DFT results

Calculations on GaAs (F-43m) with Sn on 6.25% of the As sites (1.4×10²¹ cm⁻³) (periodic array of neutral dopants, at the undoped r2SCAN lattice, site symmetry -43m) with DFT-r2SCAN (remark: not checked against measurements) yield an average first-shell distance around tin of 2.554 Å, a displacement of the Sn atom from its ideal lattice site of 0.00 Å and a mean NN distance dNN of the replaced atom (undoped host) of 2.454 Å.